Relaxed structures from a DFT study of PH3 adsorbed on bare Nb(110)

They can include metastable forms and reference structures, such as a clean host or a free molecule. Learned potentials proposed many of the starting structures, and made any amorphous part.

A slab (H3Nb64P), relaxed in r2SCAN+rVV10 with the first 32 atoms held:
68
Lattice="11.4108 0 0 -3.8036 10.7582 0 0 0 24" pbc="T T F"
Nb 0.951 1.345 5
Nb 3.804 1.345 5
Nb 6.656 1.345 5
Nb 9.509 1.345 5
Nb 0 4.034 5
Nb 2.853 4.034 5
Nb 5.705 4.034 5
Nb 8.558 4.034 5
Nb -0.951 6.724 5
Nb 1.902 6.724 5
Nb 4.755 6.724 5
Nb 7.607 6.724 5
Nb -1.902 9.413 5
Nb 0.951 9.413 5
Nb 3.804 9.413 5
Nb 6.656 9.413 5
Nb 0 0 7.329
Nb 2.853 0 7.329
Nb 5.705 0 7.329
Nb 8.558 0 7.329
Nb -0.951 2.689 7.329
Nb 1.902 2.689 7.329
Nb 4.755 2.689 7.329
Nb 7.607 2.689 7.329
Nb -1.902 5.379 7.329
Nb 0.951 5.379 7.329
Nb 3.804 5.379 7.329
Nb 6.656 5.379 7.329
Nb -2.853 8.069 7.329
Nb 0 8.069 7.329
Nb 2.853 8.069 7.329
Nb 5.705 8.069 7.329
Nb 0.936 1.341 9.623
Nb 9.501 1.34 9.616
Nb 4.753 6.74 9.623
Nb 3.805 9.422 9.616
Nb 6.646 9.42 9.631
Nb 3.82 1.332 9.681
Nb 6.668 1.336 9.65
Nb 0.007 4.044 9.685
Nb 2.862 4.027 9.709
Nb 5.723 4.023 9.681
Nb 8.561 4.038 9.659
Nb -0.948 6.722 9.692
Nb 1.895 6.714 9.685
Nb 7.604 6.732 9.654
Nb -1.91 9.414 9.654
Nb 0.948 9.409 9.659
Nb 11.37 0 11.885
Nb 1.81 2.565 11.947
Nb 7.65 2.64 11.909
Nb 10.403 2.707 11.896
Nb 6.699 5.373 11.883
Nb 9.46 5.428 11.891
Nb 3.89 5.508 11.947
Nb -0.062 8.099 11.891
Nb 2.817 8.117 11.896
Nb 5.692 8.107 11.885
Nb 8.512 8.101 11.91
Nb -0.931 10.72 11.884
Nb 1.962 10.734 11.909
Nb 4.776 10.743 11.888
Nb 4.839 2.629 11.987
Nb 1.048 5.311 12.099
H 0.367 3.604 12.988
H 2.43 6.522 12.987
P 3.143 3.829 13.572
H 3.006 3.926 14.979

A slab (H3Nb64P), relaxed in r2SCAN+rVV10 with the first 32 atoms held:
68
Lattice="11.4108 0 0 -3.8036 10.7582 0 0 0 24" pbc="T T F"
Nb 0.951 1.345 5
Nb 3.804 1.345 5
Nb 6.656 1.345 5
Nb 9.509 1.345 5
Nb 0 4.034 5
Nb 2.853 4.034 5
Nb 5.705 4.034 5
Nb 8.558 4.034 5
Nb -0.951 6.724 5
Nb 1.902 6.724 5
Nb 4.755 6.724 5
Nb 7.607 6.724 5
Nb -1.902 9.413 5
Nb 0.951 9.413 5
Nb 3.804 9.413 5
Nb 6.656 9.413 5
Nb 0 0 7.329
Nb 2.853 0 7.329
Nb 5.705 0 7.329
Nb 8.558 0 7.329
Nb -0.951 2.689 7.329
Nb 1.902 2.689 7.329
Nb 4.755 2.689 7.329
Nb 7.607 2.689 7.329
Nb -1.902 5.379 7.329
Nb 0.951 5.379 7.329
Nb 3.804 5.379 7.329
Nb 6.656 5.379 7.329
Nb -2.853 8.069 7.329
Nb 0 8.069 7.329
Nb 2.853 8.069 7.329
Nb 5.705 8.069 7.329
Nb 3.79 1.327 9.627
Nb 0.951 1.356 9.622
Nb 9.52 1.364 9.612
Nb -0.01 4.037 9.629
Nb 6.657 9.418 9.63
Nb 6.653 1.338 9.66
Nb 2.855 4.046 9.659
Nb 5.722 4.021 9.676
Nb 8.551 4.038 9.671
Nb -0.947 6.721 9.655
Nb 1.907 6.737 9.692
Nb 4.756 6.717 9.711
Nb 7.617 6.708 9.686
Nb -1.898 9.409 9.651
Nb 0.959 9.4 9.686
Nb 3.797 9.413 9.675
Nb 0.018 0.037 11.861
Nb 2.834 0.026 11.9
Nb 8.53 0.072 11.86
Nb 4.787 2.614 11.867
Nb 7.677 2.648 11.912
Nb -0.932 2.688 11.89
Nb 1.866 2.692 11.866
Nb -1.881 5.342 11.914
Nb 0.901 5.411 11.897
Nb -2.803 8.046 11.877
Nb -0.054 8.097 11.897
Nb 5.788 8.179 11.923
Nb 1.849 10.756 11.907
Nb 3.77 5.312 12.014
Nb 6.648 5.326 12.046
Nb 2.929 8.047 12.108
H 5.228 4.183 12.935
H 4.322 9.255 12.933
H 2.241 6.348 12.966
P 4.96 6.713 13.641

A slab (H3Nb64P), relaxed in rev-vdW-DF2 with the first 32 atoms held:
68
Lattice="11.4062 0 0 -3.8021 10.7539 0 0 0 23.9904" pbc="T T F"
Nb 0.951 1.345 4.998
Nb 3.803 1.345 4.998
Nb 6.653 1.345 4.998
Nb 9.505 1.345 4.998
Nb 0 4.032 4.998
Nb 2.852 4.032 4.998
Nb 5.703 4.032 4.998
Nb 8.555 4.032 4.998
Nb -0.951 6.721 4.998
Nb 1.901 6.721 4.998
Nb 4.753 6.721 4.998
Nb 7.604 6.721 4.998
Nb -1.901 9.409 4.998
Nb 0.951 9.409 4.998
Nb 3.803 9.409 4.998
Nb 6.653 9.409 4.998
Nb 0 0 7.326
Nb 2.852 0 7.326
Nb 5.703 0 7.326
Nb 8.555 0 7.326
Nb -0.951 2.688 7.326
Nb 1.901 2.688 7.326
Nb 4.753 2.688 7.326
Nb 7.604 2.688 7.326
Nb -1.901 5.377 7.326
Nb 0.951 5.377 7.326
Nb 3.803 5.377 7.326
Nb 6.653 5.377 7.326
Nb -2.852 8.066 7.326
Nb 0 8.066 7.326
Nb 2.852 8.066 7.326
Nb 5.703 8.066 7.326
Nb 0.953 1.337 9.645
Nb 2.83 4.026 9.642
Nb 6.657 9.425 9.641
Nb 9.515 1.348 9.652
Nb 3.804 1.356 9.655
Nb 6.656 1.351 9.661
Nb 0.009 4.032 9.652
Nb 5.706 4.026 9.695
Nb 8.579 4.022 9.686
Nb -0.951 6.73 9.662
Nb 1.898 6.726 9.684
Nb 4.769 6.73 9.694
Nb 7.626 6.726 9.693
Nb -1.905 9.414 9.65
Nb 0.948 9.418 9.663
Nb 3.797 9.408 9.676
Nb 2.838 0.017 11.898
Nb 5.661 0.037 11.899
Nb 8.553 0.053 11.902
Nb -0.868 2.646 11.908
Nb 7.663 2.632 11.941
Nb 1.919 2.704 11.896
Nb 4.782 2.7 11.89
Nb -1.804 5.35 11.928
Nb 0.919 5.391 11.912
Nb 3.74 5.411 11.943
Nb -2.845 8.055 11.91
Nb -0.041 8.111 11.898
Nb 2.828 8.114 11.938
Nb 5.698 8.143 11.941
Nb -3.797 10.747 11.902
Nb 6.815 5.297 12.011
P 5.274 6.401 13.676
H 6.452 5.233 13.901
H 3.94 5.434 13.869
H 5.263 6.56 15.093

A slab (H3Nb64P), relaxed in vdW-DF2 with the first 32 atoms held:
68
Lattice="11.7131 0 0 -3.9044 11.0433 0 0 0 24.636" pbc="T T F"
Nb 0.976 1.381 5.133
Nb 3.905 1.381 5.133
Nb 6.832 1.381 5.133
Nb 9.761 1.381 5.133
Nb 0 4.141 5.133
Nb 2.929 4.141 5.133
Nb 5.856 4.141 5.133
Nb 8.785 4.141 5.133
Nb -0.976 6.902 5.133
Nb 1.952 6.902 5.133
Nb 4.881 6.902 5.133
Nb 7.809 6.902 5.133
Nb -1.952 9.662 5.133
Nb 0.976 9.662 5.133
Nb 3.905 9.662 5.133
Nb 6.832 9.662 5.133
Nb 0 0 7.523
Nb 2.929 0 7.523
Nb 5.856 0 7.523
Nb 8.785 0 7.523
Nb -0.976 2.76 7.523
Nb 1.952 2.76 7.523
Nb 4.881 2.76 7.523
Nb 7.809 2.76 7.523
Nb -1.952 5.521 7.523
Nb 0.976 5.521 7.523
Nb 3.905 5.521 7.523
Nb 6.832 5.521 7.523
Nb -2.929 8.283 7.523
Nb 0 8.283 7.523
Nb 2.929 8.283 7.523
Nb 5.856 8.283 7.523
Nb 0.979 1.376 9.903
Nb 3.906 1.392 9.909
Nb 6.834 1.387 9.915
Nb 9.772 1.383 9.906
Nb 0.01 4.138 9.905
Nb 2.911 4.139 9.904
Nb 8.806 4.13 9.938
Nb -0.976 6.911 9.915
Nb 1.952 6.904 9.935
Nb -1.957 9.668 9.905
Nb 0.972 9.673 9.915
Nb 3.904 9.662 9.93
Nb 6.837 9.681 9.895
Nb 5.86 4.138 9.957
Nb 4.893 6.907 9.96
Nb 7.828 6.908 9.954
Nb 2.916 0.015 12.205
Nb 5.813 0.04 12.207
Nb 8.789 0.043 12.209
Nb -0.894 2.717 12.211
Nb 7.866 2.705 12.24
Nb 1.972 2.788 12.202
Nb 4.909 2.767 12.189
Nb -1.863 5.499 12.225
Nb 0.965 5.529 12.211
Nb -2.912 8.27 12.217
Nb -0.042 8.328 12.203
Nb 2.893 8.339 12.229
Nb 7.804 11.03 12.208
Nb 7.019 5.432 12.325
Nb 3.834 5.578 12.287
Nb 5.84 8.356 12.262
P 5.482 6.597 14.066
H 6.586 5.412 14.252
H 4.203 5.654 14.255
H 5.497 6.767 15.476

A slab (H3Nb64P), relaxed in RPBE with the first 32 atoms held:
68
Lattice="11.5317 0 0 -3.8439 10.8722 0 0 0 24.2544" pbc="T T F"
Nb 0.961 1.359 5.053
Nb 3.844 1.359 5.053
Nb 6.727 1.359 5.053
Nb 9.61 1.359 5.053
Nb 0 4.077 5.053
Nb 2.883 4.077 5.053
Nb 5.766 4.077 5.053
Nb 8.649 4.077 5.053
Nb -0.961 6.795 5.053
Nb 1.922 6.795 5.053
Nb 4.805 6.795 5.053
Nb 7.688 6.795 5.053
Nb -1.922 9.513 5.053
Nb 0.961 9.513 5.053
Nb 3.844 9.513 5.053
Nb 6.727 9.513 5.053
Nb 0 0 7.407
Nb 2.883 0 7.407
Nb 5.766 0 7.407
Nb 8.649 0 7.407
Nb -0.961 2.717 7.407
Nb 1.922 2.717 7.407
Nb 4.805 2.717 7.407
Nb 7.688 2.717 7.407
Nb -1.922 5.436 7.407
Nb 0.961 5.436 7.407
Nb 3.844 5.436 7.407
Nb 6.727 5.436 7.407
Nb -2.883 8.155 7.407
Nb 0 8.155 7.407
Nb 2.883 8.155 7.407
Nb 5.766 8.155 7.407
Nb 0.96 1.367 9.743
Nb 9.609 1.36 9.745
Nb -0.006 4.069 9.733
Nb 2.875 4.077 9.749
Nb -1.93 9.521 9.749
Nb 6.72 9.533 9.726
Nb 3.847 1.365 9.756
Nb 6.726 1.354 9.756
Nb 5.787 4.053 9.793
Nb 8.665 4.062 9.779
Nb -0.964 6.793 9.77
Nb 1.92 6.802 9.793
Nb 4.811 6.788 9.821
Nb 7.707 6.793 9.798
Nb 0.957 9.512 9.776
Nb 3.836 9.509 9.772
Nb 2.86 0.033 12.012
Nb 5.729 0.011 12.005
Nb 8.627 0.03 12.008
Nb 11.505 0.005 11.999
Nb -0.894 2.687 12.017
Nb 1.927 2.728 12
Nb 4.848 2.691 11.998
Nb 7.75 2.652 12.047
Nb 0.905 5.437 12.033
Nb -2.866 8.146 11.991
Nb -0.083 8.213 12.005
Nb 5.772 8.266 12.034
Nb -1.86 5.394 12.05
Nb 3.791 5.409 12.084
Nb 2.865 8.124 12.107
Nb 6.876 5.334 12.153
H 2.353 6.387 13.107
P 5.303 6.52 13.771
H 6.622 5.617 14.067
H 5.128 6.608 15.183

A slab (H3Nb64P), relaxed in rev-vdW-DF2 with the first 32 atoms held:
68
Lattice="11.4062 0 0 -3.8021 10.7539 0 0 0 23.9904" pbc="T T F"
Nb 0.951 1.345 4.998
Nb 3.803 1.345 4.998
Nb 6.653 1.345 4.998
Nb 9.505 1.345 4.998
Nb 0 4.032 4.998
Nb 2.852 4.032 4.998
Nb 5.703 4.032 4.998
Nb 8.555 4.032 4.998
Nb -0.951 6.721 4.998
Nb 1.901 6.721 4.998
Nb 4.753 6.721 4.998
Nb 7.604 6.721 4.998
Nb -1.901 9.409 4.998
Nb 0.951 9.409 4.998
Nb 3.803 9.409 4.998
Nb 6.653 9.409 4.998
Nb 0 0 7.326
Nb 2.852 0 7.326
Nb 5.703 0 7.326
Nb 8.555 0 7.326
Nb -0.951 2.688 7.326
Nb 1.901 2.688 7.326
Nb 4.753 2.688 7.326
Nb 7.604 2.688 7.326
Nb -1.901 5.377 7.326
Nb 0.951 5.377 7.326
Nb 3.803 5.377 7.326
Nb 6.653 5.377 7.326
Nb -2.852 8.066 7.326
Nb 0 8.066 7.326
Nb 2.852 8.066 7.326
Nb 5.703 8.066 7.326
Nb 3.791 1.324 9.633
Nb 0.951 1.354 9.631
Nb 9.513 1.365 9.619
Nb -0.012 4.036 9.634
Nb 6.653 9.414 9.634
Nb 6.65 1.338 9.663
Nb 2.853 4.044 9.664
Nb 5.718 4.02 9.68
Nb 8.545 4.04 9.673
Nb -0.948 6.719 9.659
Nb 1.905 6.733 9.693
Nb 4.753 6.713 9.716
Nb 7.612 6.707 9.684
Nb -1.896 9.404 9.656
Nb 0.963 9.393 9.69
Nb 3.796 9.41 9.677
Nb 0.011 0.03 11.865
Nb 2.836 0.022 11.9
Nb 8.526 0.069 11.868
Nb 4.785 2.613 11.874
Nb -0.933 2.689 11.891
Nb 1.875 2.691 11.871
Nb 7.665 2.654 11.914
Nb -1.889 5.348 11.918
Nb 0.896 5.412 11.9
Nb -2.81 8.043 11.883
Nb -0.046 8.089 11.905
Nb 5.781 8.168 11.927
Nb 1.858 10.749 11.912
Nb 3.77 5.314 12.014
Nb 6.65 5.327 12.041
Nb 2.921 8.045 12.102
H 5.22 4.191 12.947
H 4.33 9.236 12.948
H 2.257 6.335 12.975
P 4.962 6.703 13.668

A slab (H3Nb64P), relaxed in vdW-DF2 with the first 32 atoms held:
68
Lattice="11.7131 0 0 -3.9044 11.0433 0 0 0 24.636" pbc="T T F"
Nb 0.976 1.381 5.133
Nb 3.905 1.381 5.133
Nb 6.832 1.381 5.133
Nb 9.761 1.381 5.133
Nb 0 4.141 5.133
Nb 2.929 4.141 5.133
Nb 5.856 4.141 5.133
Nb 8.785 4.141 5.133
Nb -0.976 6.902 5.133
Nb 1.952 6.902 5.133
Nb 4.881 6.902 5.133
Nb 7.809 6.902 5.133
Nb -1.952 9.662 5.133
Nb 0.976 9.662 5.133
Nb 3.905 9.662 5.133
Nb 6.832 9.662 5.133
Nb 0 0 7.523
Nb 2.929 0 7.523
Nb 5.856 0 7.523
Nb 8.785 0 7.523
Nb -0.976 2.76 7.523
Nb 1.952 2.76 7.523
Nb 4.881 2.76 7.523
Nb 7.809 2.76 7.523
Nb -1.952 5.521 7.523
Nb 0.976 5.521 7.523
Nb 3.905 5.521 7.523
Nb 6.832 5.521 7.523
Nb -2.929 8.283 7.523
Nb 0 8.283 7.523
Nb 2.929 8.283 7.523
Nb 5.856 8.283 7.523
Nb 0.976 1.391 9.888
Nb 3.893 1.359 9.887
Nb 6.831 1.373 9.921
Nb 9.769 1.402 9.874
Nb -0.012 4.146 9.893
Nb 5.87 4.127 9.932
Nb 8.775 4.15 9.929
Nb 2.931 4.152 9.921
Nb -0.973 6.898 9.918
Nb 1.961 6.911 9.948
Nb 7.814 6.891 9.944
Nb 0.99 9.645 9.941
Nb -1.947 9.657 9.913
Nb 3.902 9.661 9.93
Nb 6.832 9.669 9.889
Nb 4.882 6.893 9.976
Nb 0.008 0.027 12.169
Nb 2.919 0.027 12.206
Nb 8.757 0.065 12.179
Nb 4.913 2.685 12.178
Nb 7.876 2.722 12.22
Nb -0.96 2.762 12.196
Nb 1.929 2.77 12.175
Nb 9.768 5.493 12.227
Nb 0.932 5.561 12.212
Nb -2.887 8.261 12.188
Nb -0.04 8.314 12.206
Nb 1.906 11.033 12.217
Nb 3.885 5.465 12.346
Nb 6.827 5.464 12.349
Nb 5.93 8.38 12.255
Nb 3 8.262 12.412
H 5.355 4.291 13.231
H 4.432 9.49 13.241
H 2.327 6.506 13.267
P 5.134 6.873 14.024

A slab (H3Nb64P), relaxed in RPBE with the first 32 atoms held:
68
Lattice="11.5317 0 0 -3.8439 10.8722 0 0 0 24.2544" pbc="T T F"
Nb 0.961 1.359 5.053
Nb 3.844 1.359 5.053
Nb 6.727 1.359 5.053
Nb 9.61 1.359 5.053
Nb 0 4.077 5.053
Nb 2.883 4.077 5.053
Nb 5.766 4.077 5.053
Nb 8.649 4.077 5.053
Nb -0.961 6.795 5.053
Nb 1.922 6.795 5.053
Nb 4.805 6.795 5.053
Nb 7.688 6.795 5.053
Nb -1.922 9.513 5.053
Nb 0.961 9.513 5.053
Nb 3.844 9.513 5.053
Nb 6.727 9.513 5.053
Nb 0 0 7.407
Nb 2.883 0 7.407
Nb 5.766 0 7.407
Nb 8.649 0 7.407
Nb -0.961 2.717 7.407
Nb 1.922 2.717 7.407
Nb 4.805 2.717 7.407
Nb 7.688 2.717 7.407
Nb -1.922 5.436 7.407
Nb 0.961 5.436 7.407
Nb 3.844 5.436 7.407
Nb 6.727 5.436 7.407
Nb -2.883 8.155 7.407
Nb 0 8.155 7.407
Nb 2.883 8.155 7.407
Nb 5.766 8.155 7.407
Nb 3.834 1.339 9.736
Nb 0.961 1.368 9.731
Nb 9.616 1.378 9.722
Nb -0.013 4.08 9.738
Nb 6.728 9.518 9.734
Nb 6.724 1.352 9.768
Nb 2.884 4.086 9.762
Nb 5.778 4.066 9.781
Nb 8.637 4.085 9.776
Nb -0.959 6.793 9.764
Nb 1.929 6.805 9.795
Nb 4.805 6.788 9.814
Nb 7.693 6.784 9.788
Nb -1.916 9.508 9.759
Nb 0.974 9.497 9.79
Nb 3.84 9.51 9.779
Nb 0.015 0.032 11.974
Nb 2.874 0.024 12.012
Nb 8.617 0.056 11.984
Nb -0.949 2.72 11.999
Nb 1.893 2.717 11.98
Nb 4.841 2.652 11.989
Nb 7.749 2.683 12.023
Nb 9.618 5.407 12.026
Nb 0.917 5.475 12.014
Nb -2.843 8.131 11.995
Nb -0.045 8.18 12.011
Nb 1.879 10.865 12.019
Nb 3.812 5.37 12.14
Nb 5.842 8.259 12.054
Nb 6.7 5.395 12.165
Nb 2.971 8.118 12.229
H 5.271 4.24 13.064
H 2.285 6.399 13.091
H 4.381 9.333 13.066
P 5.006 6.78 13.793
